DFT results

crystal & space group & functional & conduction-band effective mass [m₀] \\
\hline
ordered Mg$_{0.5}$Cd$_{0.5}$SiAs$_2$ & I$\bar{4}$, No. 82 & mTASK & 0.29 \\
Pb$_2$CdS$_2$Se & P$\bar{3}$m1, No. 164 & GGA-PBEsol & 0.25 \\
NaLuTe$_2$ & R$\bar{3}$m, No. 166 & r²SCAN & 0.44 \\
In2Al3P5 & I-4m2 & r²SCAN & 0.34 \\